crystal  symmetry  functional  cell length a [Å]  b-axis length [Å]  c [Å]
orthorhombic MnFeGeO4  #74  PBE+U  6.053  12.18  8.800